Computed values

transition-state theory on ωB97M-V//PBE0-D3(BJ) gives the gas-phase reaction SnEt4 + HF → SnEt3F + C2H6 (remark: not checked against measurements; the barrier from the reactants' complex may be much higher) a log10 of the pseudo-first-order rate constant in s⁻¹ at 100 Pa of co-reactant and 200 °C of -6.1, a log10 of the pseudo-first-order rate constant in s⁻¹ at 100 Pa of co-reactant and 300 °C of -4.5 and a log10 of the pseudo-first-order rate constant in s⁻¹ at 100 Pa of co-reactant and 400 °C of -3.3.

transition-state theory with Eckart tunneling on r2SCAN-D4//ωB97X-D3(BJ) gives the gas-phase addition MoO2I2 + HI → MoO(OH)I3 (remark: not checked against measurements; part of the path wasn't followed, so the barrier may be higher; may be far slower at low pressure) a log10 of the high-pressure-limit rate constant (cm³ molecule⁻¹ s⁻¹) at 100 °C of -19.6, a log10 of the high-pressure-limit rate constant (cm³ molecule⁻¹ s⁻¹) at 200 °C of -18.5, a log10 of the high-pressure-limit rate constant (cm³ molecule⁻¹ s⁻¹) at 300 °C of -17.7 and a log10 of the high-pressure-limit rate constant (cm³ molecule⁻¹ s⁻¹) at 400 °C of -17.1.

binary-encounter-Bethe (BEB) theory on Hartree-Fock orbitals with an ωB97M-V threshold gives gaseous iBu (name: isobutyl radical) (remark: not checked against measurements) a total electron-impact ionization cross section at 70 eV of 10.8 Å², a total electron-impact ionization cross section at 100 eV of 10.5 Å², a total electron-impact ionization cross section at 200 eV of 8.32 Å², a total electron-impact ionization cross section at 500 eV of 4.85 Å² and a total electron-impact ionization cross section at 1000 eV of 2.93 Å².

DFT (PBEsol) gives Co on Ga's site in ZnInGaO4 in R3m (ordered model, neutral, 2 unpaired electrons) an on-site force constant of Co along the softest direction of 19.5 eV/Å², an intermediate principal on-site spring constant k_mid of cobalt of 19.5 eV/Å² and a Co self-force constant along the stiffest principal axis of 20.1 eV/Å².

HSE06 on r2SCAN geometries predicts that the Ge vacancy at the perfect screw dislocation in Ge in Fd-3m (Burgers vector 1/2⟨110⟩, line along ⟨110⟩, core structure: glide set, reconstructed with a double period, one defect per 16.1 Å of line) (remark: the same calculation in r2SCAN missed its lab check in Si; an electronic state is unsure; the clean core has a lower form) has a binding energy to the dislocation, positive if they attract, Fermi level 48% of the way up the gap, charge 0 at the core and -2 in the bulk of 1.90 eV, an Eb to the dislocation (q = 0, Eb > 0 attractive) of 2.07 eV and an Eb to the dislocation (q = -2, Eb > 0 attractive) of 1.74 eV.

a collision-limit estimate on PBE0-D3(BJ) predicts that the gas-phase reaction ScCl2(OH) → ScCl2 + OH (remark: not checked against measurements) has a common logarithm of an upper bound on the high-pressure-limit rate constant in s⁻¹ at 200 °C of -40.0, a common logarithm of an upper bound on the high-pressure-limit rate constant in s⁻¹ at 300 °C of -30.0 and a common logarithm of an upper bound on the high-pressure-limit rate constant in s⁻¹ at 400 °C of -23.0.

LAK with a full core hole on r2SCAN geometries predicts that an O atom (neighbours Zn at 1.99 Å (which has 4 O), In at 2.07 Å (5 O), In at 2.13 Å (6 O), Ga at 2.25 Å (5 O)) in amorphous In-Ga-Zn-O (In:Ga:Zn = 1:1:2) (melt-quench model no. 3, without defects, 1 eV smearing, energy calibration from the experimental ZnO peak position) (remark: such values missed their lab check; a learned potential made the glass) has an O K-edge absorption onset at a cross section of 0.25 Mb of 531.74 eV, a spectral centroid Ec of the oxygen K-edge absorption in the range 528 to 548 eV of 538.50 eV, an O K-edge XAS peak position (1st of 2 peaks) of 533.5 eV and a position of the 2nd of 2 oxygen K-edge absorption peaks of 540.0 eV.

HSE06-D3(BJ)//r2SCAN+rVV10 gives the etch step (*C)3SiH + F(g) → (*C)3Si• + HF(g) (F• taking H) on hydrogen-terminated 4H-SiC(0001) with one Si-H bond per top-layer Si atom (periodic slab with a lateral area of 0.98 nm²) (remark: this method missed its lab check on barriers; a lower path may exist; no saddle was found; on the hexagonally stacked one of this polytype's two terraces; semilocal DFT tends to lower or remove radicals' barriers) an overall energy barrier (largest increase from any state to a subsequent one, including desorption) of 0.20 eV.

DFT (r2SCAN) gives an O_N-C_B pair in c-boron nitride (charge 0, atom: N with 1 C at 1.46 Å and 3 B at 1.54 to 1.58 Å, 1.5 Å from the defect) a QTAIM atomic charge of N in the ground state of -1.92 e and a defect-induced change in the Bader charge on nitrogen of 0.27 e.

ωB97X-D3(BJ) predicts that gaseous OsH3 (name: osmium trihydride) has a distance from central Os to ligand H of 1.587 angstrom and a H–Os–H angle of 104 degrees.

ωB97M-V//r2SCAN+rVV10 predicts that AlMe2(OiPr) adsorbed on bare monoclinic HfO2(-111) (undissociated, 0.76 molecules/nm²) (remark: not checked against measurements; counts from the monomer, though the vapour can be largely dimers) has an energy of adsorption, negative when adsorption is favorable of -3.61 eV.

DFT (PBEsol) gives Si at the Σ5 symmetric tilt grain boundary with [001] tilt axis and (210) GB plane in bcc Mo (Γ = 1/0.89 atoms/nm²) (remark: only its sign in r2SCAN was checked against measurements) a change in ideal work of separation per segregant atom, Rice-Wang thermodynamic model, segregant remaining at its as-fractured site (negative if embrittling) of -0.32 eV.

PBEsol on rescaled r2SCAN geometries gives a free-standing (100) slab, 0.66 nm thick, of CoSi (cobalt monosilicide) in P2₁3 (12 atomic layers, Co/Si termination on both surfaces, each cut 0.87 Å above the next Co/Si layer, ordered N adlayer on the top surface at 5.2 atoms/nm², T = 300 K, transport along the lower-conductance in-plane <100> direction) (remark: not checked against measurements; functionals differ widely on its moments) a ballistic-limit G/W of 2.38 G₀/nm, a Sharvin conductance per unit area of 0.280 ×10¹⁵ S/m², a ballistic conductance per unit area normalised by its bulk value of 3.70, a conductivity normalised by its bulk value at the same constant τ of 2.33, a majority-spin fraction of the ballistic conductance of 52 % and a ballistic conductance normalized to the clean-film value in the same crystallographic direction of 0.692.

ωB97M-V/SMD//B3LYP-D4 with 12 explicit outer waters plus a DLPNO-CCSD(T) correction found without them predicts that the conversion of [Cu(C₃H₄N₂)(OH)] to [Cu(C₃H₃N₂)₂]⁻ in water by uptake of one C₃H₃N₂⁻ anion and loss of H₂O (ligand, in any protonation state: imidazole) (remark: the same calculation in ωB97M-V/SMD missed its lab check; the method's mean absolute error on like measurements is 2.3 log units) has a log10 of the stability constant at 25 °C of 5.2.

r2SCAN on HSE06 geometries gives a V_Ti-V_O pair in rutile (titanium dioxide) (charge -1, spin 1/2, about C1 symmetry, nucleus: O with 3 Ti at 1.89 to 2.07 Å, 2.84 Å from the atom with the most spin) (remark: this charge is never the stable one; in a test radical the isotropic part was over 25% off the all-electron value) a ¹⁷O isotropic hyperfine coupling constant of -4.59 MHz and an electron–nuclear dipolar coupling constant T for ¹⁷O (A∥ = A_iso + 2T) of -4.36 MHz.

HSE06 on r2SCAN+rVV10 geometries gives tetragonal P42/nmc ZrO₂ with Ge substituting 9.38% of the cations (σ = 0, single SQS configuration, Zr₂₉Ge₃O₆₄) (remark: not checked against measurements) a theoretical electronic band gap (counting any defect levels) of 5.8 eV.

hybrid DFT (HSE06) predicts that an In_Si-B_Si pair in silicon-I (net spin moment: 0 μB for charge 0, 1 μB for charge -1) (remark: the spin is unsure; such values missed their lab check) has an E_rel (q = 0, from the q = -1 geometry) of 0.11 eV, a Huang–Rhys factor in charge state 0, starting from the geometry of charge state -1 of 7.3, an effective vibrational quantum ħΩ at charge 0 along the generalized coordinate Q between charge states 0 and -1 of 15 meV, an E_rel (q = -1, from the q = 0 geometry) of 0.17 eV, a Huang–Rhys factor in charge state -1, starting from the geometry of charge state 0 of 8.1 and an effective vibrational quantum ħΩ at charge -1 along the generalized coordinate Q between charge states 0 and -1 of 21 meV.

HSE06-D3//r2SCAN+rVV10 gives trisilylamine adsorbed on hydroxylated monoclinic ZrO2(-111), with 4.5 bridging OH per nm² (undissociated, 0.75 molecules/nm²) (remark: not checked against measurements) an energy of adsorption, negative when adsorption is favorable of -1.93 eV.

rev-vdW-DF2 predicts that the Al(CH₃)₂* + RhCl(CO)₂* → Al(CH₃)₂Cl* + Rh(CO)₂* step on the (110) surface of RhAl with mixed Al/Rh termination (remark: this method puts whole depositions too far uphill) has a ΔE of reaction with adsorbates at infinite separation of -0.81 eV.

optB88-vdW//r2SCAN+rVV10 predicts that a full inhibitor layer of bis(dimethylamino)dimethylsilane (bound by SiMe2(NMe2)2 → SiC4H12N* + C2H6N*) on clean C54-TiSi₂(001) surface (1.57 nm² supercell, coverage of 1.3 molecules/nm²) (remark: r2SCAN+rVV10 missed its lab check on layers' densities and losses; the slab has a lower form) has an average energy change of the reaction per molecule of -2.20 eV and a reaction energy for returning the most weakly bound molecule to the layer of -2.27 eV.

CCSD(T)//ωB97X-D3(BJ) gives the gas-phase dissociation CF3Br → CF2Br + F (remark: not checked against measurements) a BDE(0 K) of 5.20 eV.

PBEsol (partly with r2SCAN force constants) + T-matrix predicts that the Si_Al defect in zinc-blende aluminum phosphide (in the q = +1 charge state) (remark: not checked against measurements; the defect's scattering is probably a little low; a weak resonance can come from the cell's size) has a phonon frequency at the scattering resonance of 5.9 THz.

hybrid DFT (HSE06) predicts that interstitial C near the interface of SiO₂ with the ±c faces of 4H-SiC (6.8 Å into the 4H-SiC from interface 1, the Si face, (0001), of 4H-SiC against SiO2, bonded to 1 C + 2 Si at charge +2, bonded to 1 C + 3 Si at charge -2, Fermi level at the VBM of 4H-SiC, against graphite) (remark: one site in one model; not checked against measurements) has an E_f (q = +1) of 4.91 eV, an E_f (q = 0) of 6.60 eV, an E_f (q = -1) of 8.99 eV and an E_f (q = -2) of 11.75 eV.

ωB97M-V/SMD//B3LYP-D4 predicts that Si–Si scission by HF₂⁻(aq) at SiH(OH)-Si in a Si(100) cluster model (edge site, H-terminated Si10 cage) (3 additional explicit water molecules, 1 M etchant, associative mechanism) (remark: this method missed its lab check) has a Gibbs free energy of the reactant complex relative to the separated reactants at 25 °C of 18.0 kJ mol⁻¹, a Gibbs free energy of the first transition state (Si-F bond formation and 2 H transfers) relative to the separated reactants at 25 °C of 51.0 kJ mol⁻¹, a relative free energy ΔG of the adduct IM1 at 25 °C (separated reactants taken as zero) of 34.6 kJ mol⁻¹, a Gibbs energy of the 2nd intermediate with respect to the infinitely separated reactants at 25 °C (bond ruptured, new group attached to the centre) of 35.9 kJ mol⁻¹, a ΔG‡ for H transfer via TS3 measured from the separated reactants at 25 °C of 49.3 kJ mol⁻¹ and a ΔGPC relative to isolated reactants (T = 25 °C) of -90.3 kJ mol⁻¹.

DFT (r2SCAN) predicts that Nb (niobium) in Im3̄m (under (001)[100] shear, all other stress components relaxed) has a relative volume change at 1.4% shear strain of 0.0 % and a relative volume change at 3.5% shear strain of 0.0 %.

RPBE//r2SCAN+rVV10 predicts that the reaction Al* + 3 F* + TMEDA(g) → Al vacancy + AlF3(TMEDA)(g) (TMEDA = tetramethylethylenediamine) at a top Al atom (originally bonded to 2 O and 2 F) on a-Al₂O₃ surface, F surface density 7.2 nm⁻² (lateral cell area of 1.11 nm²) (remark: not checked against measurements; one patch of a glass that a learned potential made; the surface is metastable, as it has a lower form) has an overall reaction energy, normalised to the number of atoms removed of 0.43 eV.

r2SCAN with HSE06 band edges + a hydrogenic model with r2SCAN's band mass predicts that Sb on Ge's site in rutile GeO2 in P42/mnm (remark: the host's gap may be too narrow; this method missed its lab check) has a (+1/0) defect level above the top of the valence band of 3.73 eV and a (+1/0) defect level below the bottom of the conduction band of 0.02 eV.

rev-vdW-DF2 + harmonic transition-state theory predicts that outward diffusion of H at the Ir(111) surface (the most weakly bound atom of an adsorbed layer of 10.3 H atoms/nm² (6 per cell), with the others left on the surface, from its most stable site up to 2.15 Å deep to that on the surface, no tunneling) (remark: not checked against measurements; metastable, as a structure with another adatom moved lies lower; a lower route may have been missed; the saddle leads to a state with another adatom moved) has a log10 of the rate coefficient in 1/s at 200 °C of 12.8, a log10 of the rate coefficient in 1/s at 300 °C of 12.9 and a log10 of the rate coefficient in 1/s at 400 °C of 12.9.

DFT (LDA) predicts that Gd–Ti co-doped polar o-phase Hf₀.₅Zr₀.₅O₂ (Pca2_1) with Gd on 6.25% and Ti on 3.12% of cation sites, compensated by vacancies on 1.56% of O sites (zero stress, single Zr₁₅Hf₁₄Gd₂TiO₆₃ SQS, homogeneous polarization switching via the tetragonal phase) (remark: not checked against measurements) has a ferroelectric switching energy barrier of 25.5 meV per formula unit, an energy of the switched state referenced to the as-built state, dopants staying on the same sites of 2.2 meV per formula unit and a Ps = ΔP/2 along the c axis of 50.3 μC/cm2.

DFT (r2SCAN) gives the Hᵢ defect in cubic aluminum arsenide (in the energetically most favorable arrangement on its migration route) (remark: not checked against measurements) a lowest principal value of the defect elastic dipole, q = +1, Fermi energy at the valence-band maximum (expansion positive) of 3.9 eV, an intermediate principal component of the defect elastic dipole in charge state +1, Fermi energy at the valence-band maximum, positive for a defect that expands the host of 3.9 eV and a P1 in the +1 charge state for EF = Ev (elastic dipole principal values ordered P1 ≥ P2 ≥ P3, positive for dilatation of the crystal) of 7.2 eV.

CCSD(T)//ωB97X-D3(BJ) gives the gas-phase dissociative ionization e⁻ + iPr-fmd → (CH3)2CHNCHN⁺ (rearranged) + iPr + 2 e⁻ (parent molecule: the neutral radical of the N,N'-diisopropylformamidinato ligand) (remark: not checked against measurements) a thermodynamic threshold (T = 0 K) of 9.61 eV.

optB88-vdW//r2SCAN+rVV10 predicts that the reaction O-H* + MoCl5 → O-MoCl4* + HCl at a full inhibitor layer of aniline (bound by aniline + OH* → C6H6N* + H2O; 2.7 per nm²), less one molecule per cell, on amorphous MoO₃ surface bearing 4.1 OH groups per square nanometer, a model of the native oxide on Mo metal (lateral cell area: 1.46 nm²) (remark: not checked against measurements; from a constrained structure, not a true saddle; one patch of a glass that a learned potential made; the constraint may raise the top) has an apparent barrier (transition state vs. separated reactants) of -0.84 eV, an activation barrier relative to the adsorbed state of 1.07 eV and a ΔE‡ shift of the TS level by the inhibitor (inhibited − uninhibited, best site on each) of -0.40 eV.